Simulation summary

Calculations on the chalcopyrite AgInS2 (110) surface (I-42d, No. 122) (AgInS2-terminated, with AgInS2 beneath) with r2SCAN yield an outward relaxation of surface Ag atoms relative to the slab center of -0.57 Å and an outward relaxation of surface In atoms relative to the slab center of -0.53 Å.